{"formula": "WSi2 in contact with Si(111), with segregated Li", "xc": "r2SCAN with HSE06 band edges", "remark": "this method failed its lab check", "electron Schottky barrier [eV]": 0.50, "hole Schottky barrier [eV]": 0.61}